Computed values

CH₂CH on Al-terminated Al₃Ta(110) / rev-vdW-DF2 / q_Bader(ads): -1.03 e / adsorbate-induced work function change, one adsorbate per 1.4 nm²: -0.06 eV / highest-frequency harmonic mode of the adsorbate: 3065 cm-1
reaction Ni(CH₃CH(CH₃)NC(CH₃)NC(CH₃)CH₃)* → Ni* + CH₃CH(CH₃)NC(CH₃)NC(CH₃)CH₃* on Al/Ni-terminated NiAl(110) / optB88-vdW//rev-vdW-DF2 (remark: the same calculation in rev-vdW-DF2 missed its lab check) / energy barrier for the surface reaction from the adsorbed initial state: 0.68 eV